Simulation summary

Calculations on O_i[0] in Ti3GeO8 (space group P-4m2) (48-atom cell, from the pure elements) with r2SCAN+D3(BJ) yield a formation energy of 1.22 eV. Calculations on S_Se[0] (next to 3 Hg and 1 Zn) in HgZn2SSe2 (space group P3m1) (24-atom cell, from the pure elements) with AM05 (remark: doubtful: it includes the strain energy of another functional's geometry) yield a formation energy of -0.03 eV.